Formula	Space group	Case	Method	Remark	Result
A15 CoV3	-	point defect Hf_V, 1 in 24	DFT-PBEsol	-	density of states within about 0.4 eV of the Fermi level 1.006 states/eV per atom
SiTa2	I4/mcm	point defect Hf_Ta, 1 in 16	DFT-PBEsol	-	density of states within about 0.4 eV of the Fermi level 0.583 states/eV per atom
AlCu2Pt	I-4m2	point defect Cu_Pt^0, 32-atom cell	r2SCAN+SOC	-	density of states within about 0.4 eV of the Fermi level 0.336 states/eV per atom
FeCo5Al6	Cmmm	-	r2SCAN+rVV10	-	density of states within about 0.4 eV of the Fermi level 0.281 states/eV per atom
MgCuIn4	I4/mcm	Ag substituting for Mg, 1 in 4	DFT-r2SCAN	doubtful	density of states within about 0.4 eV of the Fermi level 0.304 states/eV per atom
AsCu5Sn	P4/mmm	-	DFT-r2SCAN	-	density of states within about 0.4 eV of the Fermi level 0.264 states/eV per atom
Bi2PdZr6	P31m	-	DFT-r2SCAN	-	density of states within about 0.4 eV of the Fermi level 0.696 states/eV per atom
Mg8YZn4	I4/mmm	point defect Cu_Mg (14-fold site), 1 in 32	DFT-PBEsol	-	density of states within about 0.4 eV of the Fermi level 0.351 states/eV per atom
Al2MoNi9	P4/mmm	point defect Mn_Ni (site 4 of 4), 11.1% Mn	MVS	-	density of states within about 0.4 eV of the Fermi level 0.699 states/eV per atom; spin polarisation near the Fermi level -32.58 %; net spin moment of the cell 2.692 μB; largest spin moment on one atom 3.056 μB
CeMnSi	P4/nmm	-	HSE12s	-	density of states within about 0.4 eV of the Fermi level 0.726 states/eV per atom
GaMg6Zn	Amm2	-	DFT-PBEsol	-	density of states within about 0.4 eV of the Fermi level 0.385 states/eV per atom
AlCa5Ga2	Fmmm	-	HISS	-	density of states within about 0.4 eV of the Fermi level 0.507 states/eV per atom
Ta2NbN3	P63/mmc	neutral Ta vacancy, 48-atom cell	DFT-PBEsol	-	density of states within about 0.4 eV of the Fermi level 0.307 states/eV per atom
TaW3S5Se3	Pm	Mo substituting for W (next to 2 S and 4 Se), 1 in 6	HSE06+D3(BJ)	doubtful: the cells may differ in a second way, such as a distortion that only some of them made, so their differences needn't come from the stated change	density of states within about 0.4 eV of the Fermi level 0.110 states/eV per atom
Hf3Rh2In3	P-62m	Fe substituting for Rh, 1 in 6	DFT-HSE06	-	density of states within about 0.4 eV of the Fermi level 0.313 states/eV per atom
AuRh2Y5	Fmmm	point defect In_Au, 1 in 4	r2SCAN+SOC	-	density of states within about 0.4 eV of the Fermi level 0.821 states/eV per atom